First-principles data

- NH₂/NH-terminated β-Si₃N₄(0001) (6.0 and 6.0 nm⁻², respectively), reaction Ta-N-H* + BCl3 → Ta-N-BCl2* + HCl (next cycle's ligand exchange; following N-H* + TaCl5 → N-TaCl4* + HCl and then N-TaCl4* + NH3 → N-TaCl3(NH2)* + HCl and then N-TaCl3(NH2)* + NH3 → N-TaCl2(NH2)2* + HCl and then N-TaCl2(NH2)2* + NH3 → N-TaCl(NH2)3* + HCl and then N-TaCl(NH2)3* + NH3 → N-Ta(NH2)4* + HCl; the grafted Ta is bonded to one NH of the surface), 1.50 nm² supercell: HSE06-D3(BJ)//r²SCAN+rVV10 (remark: not checked against measurements) adsorption energy before reaction (negative if bound) -2.23 eV, reaction energy (from the separated reactants to the separated products) -0.66 eV, reaction energy (from the separated reactants to the separated products, at the best site found) -0.88 eV, reaction energy (from the separated reactants to the adsorbed products, before desorption) -1.92 eV, desorption energy of the gaseous product 1.26 eV
- TiN(100) surface, no adsorbates or surface termination groups, reaction Zr(NEtMe)4 → Zr(NEtMe)3* + NEtMe* (dissociative adsorption), 1.16 nm² surface cell: r²SCAN+rVV10 (remark: not checked against measurements) adsorption energy before reaction (negative if bound) -3.03 eV, reaction energy (from the separated reactants to the product) -2.47 eV, reaction energy (from the separated reactants to the product, at the best site found) -2.78 eV